Simulation summary

## Sn2Pb2S3Se (space group R-3m), (10-10) surface, 3.6 Å slab
LDA results
electron affinity: 4.4 eV

## fluorite cerium dioxide, (111) surface, 6.2 Å slab
HSE06 results
electron affinity: 3.6 eV
observed: CeO2 (Fm-3m): electron affinity 4 eV (from conduction band minimum versus vacuum)

## AgYS2 (space group P2/m), (100) surface, 19.4 Å slab
PBEsol results
electron affinity: 3.4 eV

## Be2SeTe (space group I-42d), (110) surface, 5.7 Å slab
HSE03 results
electron affinity: 4.1 eV

## Rb4SeTe (space group R-3m), (11-20) surface, 8.7 Å film
HSE06 results
electron affinity: 1.7 eV

## AlZnPS, slab cut parallel to the (11-20) plane, ca. 13 Å thick, in the ordered crystal's own setting
sX-LDA results
electron affinity: 4.2 eV

## KAlTi2O6 (space group C2/c), (100) surface, 8.4 Å film
PBEsol results
electron affinity: 3.9 eV

## wolframite-type scandium niobate (space group P2/c), (010) surface, 17.0 Å slab
HSE06 results
electron affinity: 2.7 eV

## barium sulfate (space group Pnma), (001) surface, 3.6 Å slab
HSE06 results
electron affinity: 1.6 eV

## Pt3SnS4Se4 (space group Cm), free-standing 2D crystal, 1 ML
r2SCAN+D3(BJ) results
remark: doubtful
electron affinity: 4.8 eV

## HfY2MgO6 (space group P21/c), (010) surface, 5.7 Å slab
PBEsol results
electron affinity: 2.3 eV

## RhAsS (space group P213), (001) surface, 5.8 Å slab
HSE06 results
electron affinity: 4.4 eV

## Ga2GeSe (space group I-42d), (110) surface, 8.1 Å slab
PBEsol results
electron affinity: 4.0 eV

## antimonselite (antimony triselenide), free-standing 2D crystal, 2-layer-thick film
HSE06@PBE results
electron affinity: 4.1 eV
observed: Sb2Se3 (Pnma): electron affinity 4.15 eV

## SnGe3 (space group Cmcm), (001) surface, hydrogen-terminated film, 4.2 Å thick
HISS results
remark: doubtful: this k-mesh is coarse for a metal
electron affinity: 2.9 eV

## Al3GaBAs5 (space group Imm2), (100) surface, 3.9 Å slab
r2SCAN results
electron affinity: 3.9 eV

## SrHN (space group Cmcm), (001) surface, 13.6 Å slab
HISS results
electron affinity: 1.0 eV

## InTlF3 (space group C2/m), (110) surface, 8.4 Å slab
r2SCAN results
electron affinity: 3.1 eV

## Al2SiS (space group I-42d), (110) surface, 11.7 Å slab
HISS results
electron affinity: 4.3 eV

## SrMg2Bi2 (space group C2/m), (110) surface, 9.0 Å film
r2SCAN+D4 results
electron affinity: 3.4 eV

## CoPS (space group P21/c), (100) surface, 10.7 Å film
r2SCAN results
electron affinity: 4.7 eV

## indium monosulfide (space group R-3m), free-standing 2D crystal, 4-layer-thick film
OFR2 results
electron affinity: 4.6 eV

## Cs2GeCl4Br2 (space group I4/mmm), (100) surface, 11.1 Å slab
AM05 results
electron affinity: 4.8 eV

## PtSnSSe3 (space group Cm), free-standing 2D crystal, 1 ML
r2SCAN+D3(BJ) results
remark: doubtful
electron affinity: 4.8 eV

## P2WO8 (space group P-3m1), sheet, 2 layers
HSE06 results
electron affinity: 8.2 eV

## KTiPSe5 (space group C2/m), (001) surface, 13.1 Å film
HISS results
electron affinity: 4.2 eV

## SnAg2S2Se (space group Cmc21), (100) surface, 12.2 Å slab
vdW-DF3-opt1 results
electron affinity: 4.7 eV

## Ga2CuAsTe2 (space group I-4m2), (100) surface, 10.4 Å slab
r2SCAN results
electron affinity: 4.1 eV

## RbK4CuSb2 (space group R-3m), (11-20) surface, 11.8 Å film
HSEsol results
electron affinity: 1.9 eV

## Zn3MgO4 (space group I4/mmm), (100) surface, 8.5 Å slab
r2SCAN+D4 results
electron affinity: 3.2 eV

## CdMgS2 (space group P-4m2), (100) surface, 18.3 Å slab
HSE06 results
electron affinity: 3.7 eV

## Mo3S2Se4, free-standing 2D crystal
r2SCAN results
remark: doubtful
electron affinity: 3.9 eV